Calculated properties

An In atom (bonded to 6 O; 3.40 Å from the defect) at an O vacancy holding two H (charge +2; as one H on metal and a hydroxyl; the missing O was bonded to 1 In, 2 Ga and 1 Zn; nearest metals Ga at 1.7 Å, Ga at 2.2 Å, In at 2.4 Å, Zn at 2.5 Å and Zn at 3.6 Å) in amorphous indium gallium zinc oxide with an atomic ratio of In:Ga:Zn = 1:2:1 was studied in LAK on r2SCAN geometries (remark: such values missed their lab check, which had only other elements; a learned potential made the glass), where its ¹¹⁵In quadrupole coupling C_Q (eQV_zz/h) equals -241 MHz.